r2SCAN+rVV10 gives a ferroelectric Pca2_1 Hf₀.₅Zr₀.₅O₂(001) film sandwiched between Ti-terminated TiN(111) electrodes under short-circuit conditions (film 8 cation planes thick, ordered alloy, rock-salt TiN strained in-plane to the film, abrupt one-domain model, polarization measured against cubic fluorite, Pt-for-metal substitution in the electrode's first plane at the top interface, polarization toward the top interface) (remark: not checked against measurements; an electrode reconstructed) a Pz(film center)/Pz(bulk) of 126 %.

r2SCAN+rVV10 gives a shorted thin-film capacitor of wurtzite-structured ZnO(0001) with O-terminated IrO₂(101) as top and bottom electrodes (8 cation planes thick, rutile IrO2 strained to fit the film, abrupt single-domain model) (remark: not checked against measurements; a band edge is near the Fermi level in r2SCAN+rVV10, so carriers may spill into the film) a Pz(film center)/Pz(bulk) of 97 %.